Computed values

A neutral P atom on As's site in β phase of the clean GaAs(001)-c(4×4) surface (1.28 nm² cell) was studied in rev-vdW-DF2//r2SCAN+rVV10 (remark: r2SCAN+rVV10 missed its lab check), where its segregation energy from the eighth atomic layer to the top atomic layer (negative if favourable) equals 0.41 eV, its segregation energy from the eighth atomic layer to the second atomic layer (a fourfold site next to two anions) (negative if favourable) equals 0.11 eV, its segregation energy from the eighth atomic layer to the second atomic layer (a threefold site next to one anion) (negative if favourable) equals 0.27 eV, its segregation energy from the eighth atomic layer to the fourth atomic layer (negative if favourable) equals -0.09 eV and its segregation energy from the eighth atomic layer to the sixth atomic layer (negative if favourable) equals 0.01 eV.
A surface Mo atom (bonded to 10 Mo, and to O of the adsorbate; 0.1 Å above the adsorbate-free surface's top heavy atom) beside intact adsorbed H2O on clean Mo(110) (coverage 0.89 per nm²) was studied in r2SCAN ΔSCF on r2SCAN+rVV10 geometries (remark: at best metastable, as a reacted form is lower), where its molybdenum 3d5/2 electron binding energy below the Fermi level after calibration against a single experimental peak equals 227.89 eV, its E_B(Mo 3d5/2) − E_B(substrate Mo 3d5/2) equals -0.01 eV, its Mo 3d5/2 core-level shift excluding final-state screening, relative to the same line of the substrate equals 0.14 eV and its Mo 3d5/2 final-state shift vs. the substrate line equals -0.15 eV.
Within LDA on r2SCAN+rVV10 geometries, a substrate-free HfO2 film with a thickness of 12 cation layers, cut parallel to the (101) plane of the polar Pca21 crystal (polar axis c, with 1 × (F⁻ added on the positive face and O replaced by F on the negative face) per 36 Å² cell) (remark: not checked against measurements) is found to have a surface formation energy (mean of both faces, relative to the crystal and free HF and H2O at 0 K) of 1.27 J m-2, a formation energy relative to bulk monoclinic P21/c and gas-phase HF and H2O at 0 K of 289.4 meV per cation, an energy of the uncleaved crystal above the bulk monoclinic phase (space group P21/c) of 48.6 meV per cation, a surface charge-pair formation energy E_f with respect to the clean film (per pair, HF in, H2O out, favorable if negative) of -4.950 eV and an electron potential energy in vacuum outside the positive polar surface minus that outside the negative one of -0.42 eV.
C incorporated on the O sublattice (C_{O}) in beta-Ga2O3 [C2/m] (charge +1, spin 1/2, on the O site with 3 Ga at a mean 1.87 Å, about Cs symmetry, nucleus: C with 1 O at 1.45 Å and 3 Ga at 1.97 to 2.27 Å, part of the defect and with the most spin) was studied in HSE06 (remark: this charge is never the stable one), where its isotropic ¹³C hyperfine coupling constant equals 86.1 MHz, its dipolar ¹³C hyperfine coupling constant T (A∥ = a_iso + 2T) equals 60.6 MHz, its N↑ − N↓ in the atom's Voronoi cell equals 0.609 electrons, its s-projected spin magnetization within the atom's PAW sphere equals 0.023 electrons and its site-projected net spin of p character (PAW sphere) equals 0.325 electrons.
Within ωB97X-D3(BJ), gaseous YCl2(OEt)⁻ (doublet, anion of: dichloro(ethoxo)yttrium) is found to have a central atom–ligand distance d(Y–Cl) of 2.531 angstrom, a R_Y–O of 2.024 angstrom, a Cl–Y–Cl valence angle of 113 deg, a smallest Cl–Y–O bond angle of 110 deg and a maximum bond angle θ(Cl-Y-O) of 112 deg.
cobalt replacing aluminum at a Σ5 (310)[001] symmetrical tilt boundary in CsCl-structured NiAl (3.86 solute atoms per nm²) was studied in PBEsol + Landauer transport (remark: the same calculation in r2SCAN missed its lab check on pure metals' clean boundaries; the functionals differ widely on the added resistance; what a magnetic solute adds depends strongly on the functional; may not be converged), where its solute-induced increase in specific grain boundary resistance equals 0.122 fΩ m², its RA product equals 0.678 fΩ m², its electron reflection coefficient R (mean) equals 40.5 % and its Landauer G/A equals 0.5980 ×10¹⁵ S/m².
the 8-formula-unit anatase TiO2 supercell with 3 Zr substituted for Ti (one quasi-random cell, stress-free, space group P2) was studied in r2SCAN+rVV10 (remark: not checked against measurements), where its calculated VBM–CBM gap equals 2.66 eV.
Within HSE06 on r2SCAN geometries, an O atom (bonded to 2 Ga and 2 Zn; 3.59 Å from the defect) at interstitial H (charge -1; as a hydroxyl; nearest metals Zn at 2.3 Å, Ga at 2.5 Å, Zn at 2.8 Å, Ga at 2.9 Å and Ga at 3.2 Å) in InGaZnO4 in the amorphous phase (remark: such values missed their lab check; a learned potential made the glass; it may ionize in a larger cell; metals trap two of the electrons, and in HSE06 such forms are almost never as stable as charge +1; includes a lasting rearrangement of the glass) is found to have a ¹⁷O quadrupole coupling constant (C_Q) of -2.92 MHz.